Computed values

We ran MP2 (PySCF) on H₃Si–SiH₃ bond insertion by Al(NH₂) and found that its insertion barrier ΔE‡ is 122.75 kJ/mol, its ΔE_rxn is -98.03 kJ/mol and its singlet–triplet separation of the inserting reagent is 227.74 kJ/mol.

We ran MP2 (PySCF, basis: jun-cc-pV(Q+d)Z) on H₃SiH₂Si–OH bond insertion by SiHCl and found that its complex binding energy is 68.47 kJ/mol, its insertion barrier ΔE‡ is -40.30 kJ/mol and its ΔE_rxn is -226.34 kJ/mol.

We ran BEEF-vdW (VASP) on O* on strained Pt(111) (ε = +3%) and found that its adsorption energy ΔE_O at θ = 1/4 ML is -1.28 eV, its adsorption energy of oxygen on increasing the coverage from 1/4 to 1/2 ML is -0.833 eV, its work function at 1/4 ML relative to the clean surface is 0.22 eV and its ν(O–surface) at 1/4 ML coverage is 390 cm^-1.

We ran PET-MAD (a learned potential) on the silicon atom jump along Si(0)-Si(III)-O at the interface between Si(111) and SiO₂ (model A, entry 10, with Si-Si distance 2.34 Å and Si-O-Si angle 131°) under an applied strain of +6.0% and found that its formation energy E_f relative to the atom in bulk crystalline Si is 1.66 eV and its E_final − E_initial for the jump is 1.86 eV.

When the Ru (10-15) grain boundary with S at interstitial site 2 is calculated with PET-MAD (a learned potential), the segregation energy normalized by the number of defects is -1.37 eV, the grain boundary excess energy is 1.01 J m⁻² and the GB excess volume is 0.436 Å.

We ran r2SCAN (our DFT code, on a learned potential's structure, mesh ang: 32) on a Σ3(111) grain boundary in Mo with O in hole 1 and S in hole 3 and its roomy atom taken out and S for its tight atom and found that its segregation energy normalized by the number of defects is -1.96 eV and its grain boundary excess energy is -2.32 J m⁻².

We ran BEEF-vdW (VASP) on O/Ru(0001) (30 L O₂ at 200 K) and found that its differential E_ads(O) at final coverage is -1.76 eV and its average adsorption energy E_ads per oxygen adatom is -2.16 eV.

We ran PET-MAD (a learned potential) on a Σ13(510) molybdenum grain boundary containing one vacancy at the small-volume site per 2-fold cell and found that its segregation energy normalized by the number of defects is -0.424 eV, its grain boundary excess energy is 2.38 J m⁻² and its GB excess volume is 0.322 Å.

When O₂ on Rh_ML/Au(111) (θO = 3/8 ML, O away from the pair) is calculated with PET-MAD (a learned potential), the O₂ dissociation energy barrier ΔE‡ is 0.00 eV and the reaction energy for dissociative O₂ adsorption is -6.42 eV.

When atomic oxygen on the Zn monolayer supported on Os/Re(0001) at a strain of +4.3% is calculated with PET-MAD (a learned potential), the adsorption energy ΔE_O at θ = 1/4 ML is -3.72 eV, the adsorption energy of oxygen on increasing the coverage from 1/4 to 1/2 ML is -3.48 eV, the oxygen adsorption energy for the coverage step from 1/2 to 1 ML is -1.59 eV and the ν(O–surface) at 1/4 ML coverage is 344 cm^-1.

When oxygen on a monolayer of Os on Ir on Pd(111) at +8% strain is calculated with BEEF-vdW (Quantum ESPRESSO), the adsorption energy ΔE_O at θ = 1/4 ML is -3.41 eV, the adsorption energy of oxygen on increasing the coverage from 1/4 to 1/2 ML is -2.78 eV, the oxygen adsorption energy for the coverage step from 1/2 to 1 ML is -1.24 eV, the work function at 1/4 ML relative to the clean surface is 0.05 eV and the ν(O–surface) at 1/4 ML coverage is 352 cm^-1.

When Si hopping along C(for Si²⁺)-O-Si⁴⁺ at a Si(001)/SiO2 interface, model A (across 3: Si-O-Si 126°) is calculated with PET-MAD (a learned potential), the formation energy E_f relative to the atom in bulk crystalline Si is 0.804 eV and the E_final − E_initial for the jump is 1.28 eV.